First-principles data

a free-standing (001) film of 6 cation layers cut from polar orthorhombic (Pca21) ZrO2 (polar axis c, with 1 × (O replaced by NH) on each face per 27 Å² cell, faces named by its polarization as cut) was studied in PBEsol on r2SCAN+rVV10 geometries (remark: not checked against measurements; the film left that phase as it relaxed, and what it became depends on the search; rough, as the bare film leaves this phase), where its ΔE per O → NH substitution vs. the bare slab (NH3 in, H2O out, negative if favorable) equals 0.779 eV.

Within HSE06 on r2SCAN+rVV10 geometries, a free-standing (001) slab of polar orthorhombic (Pca21) Hf0.5Zr0.5O2 with 6 cation layers (polar axis c, Hf and Zr in alternate planes, with 4 H2O taken up on each face per 26 Å² cell, faces named by its polarization as cut) (remark: the same calculation in r2SCAN+rVV10 missed its lab check; the film left that phase as it relaxed, and what it became depends on the search; rough, as the bare film leaves this phase) is found to have an energy of adsorption on the initially bare film, per H2O (negative when energetically favoured) of -0.920 eV.

Within r2SCAN on r2SCAN+rVV10 geometries, a free-standing (011) slab of polar orthorhombic (Pca21) HfO2 with 8 cation layers (polar axis c, 1×2 cell, with 1 × (O²⁻ added on the positive face and O²⁻ taken off on the negative face) per 74 Å² cell) (remark: not checked against measurements; rough, as the bare film leaves this phase) is found to have an energy of the modified slab minus that of the bare slab, per pair of charges added to the faces of 2.135 eV.